Computed values

Crystal	Space group	Case	Method	Remark	ΔE_f [eV]
ordered Si0.5Ge0.5	Cm, No. 8	neutral Si on the Ge site (site 3 of 5), Si-rich case, periodic cell with 30 atoms	AM05	doubtful: it includes the strain energy of another functional's geometry	0.02
Se2W	P63/mmc, No. 194	neutral native Se interstitial, -1.2% biaxial (0001) strain, 24-atom supercell, W-rich conditions	MACE-MPA-0+D3(BJ) (machine-learned potential)	-	3.31
Co2NiSi6	P-3m1, No. 164	neutral vacant Co site, 36-atom cell, μ_i = μ_i(pure element)	GGA-PBEsol	doubtful	2.83
hexagonal Laves phase Al2Hf	-	neutral vacant Hf site, Al-rich case, periodic cell with 36 atoms	GGA-PBEsol	doubtful: it includes the strain energy of another functional's geometry	1.74
Al3Ga2N6Sc	C2/m, No. 12	neutral vacant N site (site 2 of 2), 36-atom cell, μ_i = μ_i(pure element)	GGA-PBE	-	3.66
C3GeSn4	R3m, No. 160	neutral Sn on the Ge site, 32-atom cell, μ_i = μ_i(pure element)	PET-MAD-S 1.6 (machine-learned potential)	-	0.70
Al2InN2P	P3m1, No. 156	neutral P on the N site (next to 1 Al), 24-atom cell, μ_i = μ_i(pure element)	LAK	doubtful: it includes the strain energy of another functional's geometry	2.27
ordered In0.5Ga0.5As	R3m, No. 160	neutral As on the In site (site 2 of 2), 32-atom cell, μ_i = μ_i(pure element)	PET-OMat-S (machine-learned potential)	-	1.31